Computed values

- NaNdTiO4 (P4/nmm): r²SCAN electron effective mass in the ab plane 0.61 m0
- orthorhombic CoMgSi<sub>3</sub> (#65): r²SCAN L* (CIELAB colour) 72, colour parameter a* 3, yellowness (b*) 2, C*<sub>ab</sub> 4
- rhombohedral CrGa<sub>3</sub>Mg<sub>2</sub>S<sub>8</sub> (#166): r²SCAN Néel temperature 9.0 K, magnetic transition temperature (MFA) 15 K, T<sub>CW</sub> -25 K, spin-wave bandwidth 3.4 meV, maximum magnon velocity v<sub>max</sub> 3.1 km s⁻¹, velocity of the slowest spin waves 0.81 km s⁻¹
- hexagonal La<sub>3</sub>Sr<sub>2</sub>Si<sub>7</sub> (#189): r²SCAN D(E<sub>F</sub>) 0.37 per eV per atom
- monoclinic La<sub>3</sub>CBr<sub>5</sub> (#15): r2SCAN+rVV10 cell volume per atom 29.9 Å³ per atom
- Sc6Mn2Zn (Immm): r²SCAN magnetic polarization J 0.26 T, P(E<sub>F</sub>) -9 %
- hexagonal BiAuLa (#194): r2SCAN+rVV10 V<sub>zz</sub>(Bi) -23.1 ×10²¹ V/m², Bi-site field-gradient asymmetry parameter 0.00, absolute value of the nuclear quadrupole coupling constant of bismuth 235 MHz, highest zero-field quadrupole resonance frequency of the Bi nuclei 39.2 MHz
- monoclinic Ag<sub>3</sub>SrAs<sub>2</sub> (#12): r²SCAN formation energy -0.45 eV atom⁻¹
- hexagonal AlGa<sub>3</sub>Y<sub>3</sub>Ge<sub>2</sub> (#189): r²SCAN avg. Im ε<sub>inter</sub> for λ from 800 to 2500 nm 46
- CsRb2MnO4 (I-42m): r2SCAN+U shifted to the HSE06 gap refractive index in the long-wavelength limit 1.74, ε<sub>inf</sub> 3.04, optical constant n at 589 nm 1.78, birefringence Δn at long wavelengths 0.011, optical anisotropy Δn (589 nm) 0.014, Abbe number 25
- hexagonal Al<sub>4</sub>Ni<sub>2</sub>Sc<sub>3</sub> (#174): r²SCAN mean atoms-in-molecules (AIM) charge on Sc 1.47 e, mean atoms-in-molecules (AIM) charge on Ni -2.48 e, mean atoms-in-molecules (AIM) charge on Al 0.13 e
- monoclinic PaLaSr<sub>2</sub>O<sub>6</sub> (#14): r2SCAN shifted to the HSE06 gap+SOC direct optical absorption onset E<sub>onset</sub> at 1 μm⁻¹ 5.88 eV, theoretical optical absorption onset relative to E<sub>g</sub> 0.81 eV, direct optical absorption onset E<sub>onset</sub> at 10 μm⁻¹ 6.58 eV, direct-transition absorption coefficient α(589 nm) 0.00 per μm, ideal solar conversion efficiency of a 0.5 micron thick PV cell without phonon-assisted absorption 0.0 %
- tetragonal Cu<sub>4</sub>Ni<sub>5</sub> (#139): r²SCAN ratio of absorption cross-section to particle volume for a small sphere suspended in water at wavelengths of 400 to 700 nm 19 μm²/μm³, ratio of absorption cross-section to particle volume for a small sphere suspended in water at wavelengths of 700 to 1350 nm 3.9 μm²/μm³
- cubic RhVSb (#216): r²SCAN ε<sub>1</sub> at 633 nm 16, imaginary part of the dielectric constant at a wavelength of 633 nm 12
- monoclinic CuBiSe<sub>3</sub> (#12): r2SCAN+rVV10 imaginary dielectric function ε<sub>2</sub> (interband only) at 3 eV 11, imaginary dielectric function ε<sub>2</sub> (interband only) at 5 eV 6.6
- cubic Ga<sub>2</sub>CaO<sub>4</sub> (#227): r²SCAN E<sub>g</sub> (r2SCAN, no SOC) 3.47 eV